Simulation summary

Q: What does vdW-DF2 give for Rh2Pt9Au (space group P4/mmm)?
A: The density of states within about 0.4 eV of the Fermi level is 1.745 states/eV per atom.

Q: What does HSE06 hybrid DFT give for the ScCuSe2(11-20) surface (space group P3m1) (7.8 Å thin film)?
A: The calculated smallest direct gap is 2.325 eV.

Task: estimate the DFT (PBEsol) result for Ni-site Cu in ScNi6Si6 (space group P-31m) (1/18 substitution).
Answer: density of states within about 0.4 eV of the Fermi level 0.495 states/eV per atom

Q: What does WC give for CoGaGe (space group Pnma)?
A: The density of states within about 0.4 eV of the Fermi level is 0.595 states/eV per atom.

Q: What does PBEsol+SOC give for WCrFeAl (space group F-43m)?
A: The magnetic moment is 0.24 μB per atom.

Q: What does DFT (PBEsol) give for a neutral native C interstitial in MgZr3C2 (space group P63/mmc) (calculated in a cell of 36 atoms)?
A: The density of states within about 0.4 eV of the Fermi level is 0.519 states/eV per atom.

Task: estimate the r2SCAN meta-GGA result for neutral antisite Si on the Sc sublattice in Sc3Si5 (space group P31m) (calculated in a cell of 24 atoms).
Answer: mean outward shift of the defect site's first shell of neighbours -0.026 Å and largest shift of a host atom 0.112 Å

Task: estimate the HSE06 hybrid DFT result for Mn5FeGeGa (space group Amm2) (remark: doubtful).
Answer: formation energy -0.04 eV per atom

Q: What does DFT (PBEsol) give for the Li2ZnGeO4(110) surface (space group Pmn21) (8.2 Å thin film)?
A: The calculated smallest direct gap is 3.137 eV.

Q: What does HSE06 hybrid DFT give for Se-site As in NaHSe (space group Ama2) (1/16 substitution)?
A: The calculated widest gap near the Fermi level is 1.612 eV, the calculated gap between filled and empty levels is 1.612 eV and the net spin moment of the cell is 1 μB.

Task: estimate the r2SCAN+rVV10 result for Ti3Co4Cu (space group R-3m).
Answer: density of states within about 0.4 eV of the Fermi level 0.721 states/eV per atom

Task: estimate the HISS+SOC result for the (100) surface of CdHg2S3 (space group I-4m2) (8.3 Å film).
Answer: ionization energy 6.55 eV

Q: What does DFT (PBEsol) give for Sr4Ti4O11 (space group Pmm2)?
A: The volume is 12.4 Å³ per atom.

Q: What does HSE06 hybrid DFT give for the PdAu3Al(001) surface (space group C2/m) (18.4 Å thin film)?
A: The density of states within about 0.2 eV of the Fermi level is 0.273 states/eV per atom.

Q: What does DFT (PBEsol) give for the IrRh4(110) surface (space group I4/m) (8.5 Å thin film)?
A: The work function is 4.74 eV.

Q: What does PBEsol+D3(BJ) give for a sheet of Cu2Bi2O2SSe (space group P4mm) (1-layer) (remark: doubtful)?
A: The work function is 5.75 eV.

Q: What does DFT (PBEsol) give for the Ti2Ag3(100) surface (space group P4/nmm) (8.3 Å thin film) (remark: doubtful)?
A: The density of states within about 0.2 eV of the Fermi level is 0.992 states/eV per atom, the spin polarisation near the Fermi level is 6.88 % and the largest spin moment on one atom is 1.218 μB.

Task: estimate the r2SCAN meta-GGA result for Sb substituting for Sc (site 1 of 3) in Sc4InBiO (space group P21/m) (1 in 16).
Answer: substitution energy 1.37 eV

Q: What does DFT (PBEsol) give for the Sr2Ca2Mg(110) surface (space group I4/mmm) (11.7 Å thin film)?
A: The surface energy is 0.48 J/m².

Task: estimate the MACE-MPA-0 (machine-learned potential) result for Mo substituting for Ta in TiTaW (space group P3m1) (1 in 9).
Answer: substitution energy -0.25 eV

Q: What does r2SCAN+D3(BJ)-ATM give for a neutral S vacancy (site 1 of 2) in TiS2 (space group I4/m) (36-atom cell, Ti-rich)?
A: The formation energy is -0.30 eV.

Task: estimate the r2SCAN+D3(BJ)+SOC result for Sb-site Bi in Sc2AsSb (space group P63/mmc) (1/8 substitution) (remark: doubtful).
Answer: density of states within about 0.4 eV of the Fermi level 0.217 states/eV per atom

Task: estimate the DFT-LDA result for Cd3SnPb2As3Sb3 (space group Cm).
Answer: formation energy 0.08 eV per atom

Task: estimate the HSE06 hybrid DFT result for the Pt2PdB(100) surface (space group Cmcm) (6.7 Å thin film).
Answer: work function 5.13 eV

Q: What does r2SCAN+D3(BJ) give for Ca2HFBrCl (space group I212121)?
A: The formation energy is -2.61 eV per atom.

Q: What does HSE06 hybrid DFT give for the (110) surface of MnPd3Al4 (space group P4/mmm) (4.2 Å film) (remark: doubtful: it includes the strain energy of another functional's geometry)?
A: The surface energy is 1.14 J/m².

Task: estimate the DD-r2SCANH result for Li-site Zn in LiBaSb (space group P63/mmc) (1/8 substitution).
Answer: calculated gap between filled and empty levels 0.000 eV

Q: What does vdW-DF-cx give for the CaMnF6(100) surface (space group C2/m) (11.7 Å thin film)?
A: The electron affinity is 5.67 eV.

Task: estimate the HSE06+BSE result for zinc-blende ScN.
Answer: binding energy of the lowest direct exciton 0.424 eV, energy of the lowest bright exciton 3.312 eV, reflectance at 589 nm 19.55 % and refractive index at 589 nm 2.585
Experiment gives ScN (Fm-3m) a refractive index of 2.46.

Task: estimate the HSE06 hybrid DFT result for P substituting for Se in MgZnSeTe (space group R3m) (1 in 16).
Answer: calculated widest gap near the Fermi level 2.442 eV and calculated gap between filled and empty levels 0.000 eV

Q: What does r2SCAN meta-GGA give for Se substituting for Nb in palmierite-type Ba3Nb2O8 (space group R-3m) (1 in 4) (remark: doubtful)?
A: The net spin moment of the cell is 1 μB.

Q: What does r2SCAN meta-GGA give for a neutral Te vacancy in SrAg2Te2 (space group I4/mmm) (25-atom host supercell, chemical potentials taken from the elemental phases)?
A: The formation energy is 1.90 eV.